First-principles data

formula & space group & system & theory & remark & result \\
\hline
SnSi₂Ge₃ & Cc, #9 & under biaxial strain of -0.75% in the (001) plane & HSE06@PBE & - & theoretical energy gap 0.93 eV \\
Pb₃Ti₂SnO₉ & Pm, #6 & -1.6% [010] uniaxial strain & PBE & - & mean atomic volume 14.6 A^3/atom \\
ZnInAlO4 & Imma & -4.5% uniaxial strain along [010], other dimensions held & PBEsol & - & E_strained − E_unstrained 20.79 meV per atom; uniaxial stress σ (positive in tension) -13.80 GPa \\
Sn₂CO₆ & C222, #21 & - & r2SCAN0 & - & theoretical energy gap 4.41 eV \\
LiCo₂O₄ & P2/m, #10 & -0.75% [010] uniaxial strain & PBE & doubtful & magnetic moment 0.14 μ_B/atom \\
ZrSnSe₄ & - & free-standing 2D crystal, uniaxially strained in-plane by -2.4%, normal to a shortest lattice vector & SevenNet-0 (machine-learned potential) & - & E_strained − E_unstrained 2.221 meV per atom; in-plane uniaxial stress (+ tensile, − compressive) -0.693 N/m \\
KBiF₄ & Cmmm, #65 & - & PBEsol & doubtful & me* 1.11 m₀ \\
RuNiCu₃ & I4mm, #107 & - & r2SCAN & - & mean atomic volume 11.8 A^3/atom \\